{"formula": "molybdenum disilicide", "case": "step along [1-11] on the (110) surface, C11b structure, unreconstructed, one layer high", "xc": "r2SCAN+rVV10 on rescaled PBEsol geometries", "remark": "not checked against measurements; not resolved from the numerical error", "step-step repulsion strength A (energy per length A/w² at step spacing w) [meV Å]": 156}
{"formula": "TiN", "sg": "Fm-3m", "case": "B step (close-packed, with a triangular microfacet) on the N-ended (111) surface, unreconstructed, one layer high", "xc": "PBEsol", "remark": "not checked against measurements; may include a rearrangement that the flat terrace's cell can't make; the unreconstructed terrace may be unstable against steps; fitted to a few narrow terraces", "step-step repulsion strength A (energy per length A/w² at step spacing w) [meV Å]": 4010}